{"compound": "Al-doped Cu Σ5 (210)[001] symmetric tilt grain boundary (fcc)", "system": "substituting for Cu 1.7 Å from the boundary plane, one solute atom per 0.86 nm²", "method": "r2SCAN meta-GGA", "remark": "this method missed its lab check", "ΔE_seg (bulk Cu substitutional reference, negative = exothermic segregation) [eV]": -0.05}